Calculated properties

Compound	Space group	Functional	Remark	Result
Zn4SeS3	R3m	DFT-r2SCAN	signs depend on the cell's orientation	piezoelectric polarisation per unit strain, e15 -0.05 C/m²; piezoelectric polarisation per unit strain, e22 0.07 C/m²; piezoelectric polarisation per unit strain, e31 -0.04 C/m²; piezoelectric polarisation per unit strain, e33 0.12 C/m²
HfP2Se6	R3	r2SCAN+rVV10 and r2SCAN	signs depend on the cell's orientation	piezoelectric polarisation per unit strain, e11 0.01 C/m²; piezoelectric polarisation per unit strain, e14 -0.01 C/m²; piezoelectric polarisation per unit strain, e15 0.01 C/m²; piezoelectric polarisation per unit strain, e22 0.08 C/m²; piezoelectric polarisation per unit strain, e31 0.01 C/m²; piezoelectric polarisation per unit strain, e33 -0.02 C/m²
Cs3BiO3	P2_13	r2SCAN+rVV10 and r2SCAN	signs depend on the cell's orientation	piezoelectric polarisation per unit strain, e14 0.08 C/m²
Ca4MgNi3Si8O24	C2	r2SCAN+U and HSE06	signs depend on the cell's orientation	piezoelectric polarisation per unit strain, e14 -0.05 C/m²; piezoelectric polarisation per unit strain, e16 -0.01 C/m²; piezoelectric polarisation per unit strain, e21 0.01 C/m²; piezoelectric polarisation per unit strain, e22 -0.04 C/m²; piezoelectric polarisation per unit strain, e23 0.00 C/m²; piezoelectric polarisation per unit strain, e25 -0.01 C/m²